crystal; symmetry; method; wavelength (dip in reflectance) [nm]; reflectance (dip in reflectance) [%]
HfCrZn4; F-43m, No. 216; r2SCAN; 510; 51
BaCuAl6; P4/mmm, No. 123; r2SCAN; 740; 50
Sc2Mg; P-3m1, No. 164; r2SCAN; 560; 53
La4NiTe3; Cmmm, No. 65; r²SCAN+rVV10; 450; 26
TiAg2Zn4; Cmmm, No. 65; r2SCAN; 520; 61
La2Rh3PdGa4; P-4m2, No. 115; r2SCAN; 630; 50
PuRh3; Pm-3m, No. 221; r2SCAN; 520; 57
BaCa2Au3; Cmmm, No. 65; r2SCAN; 480; 25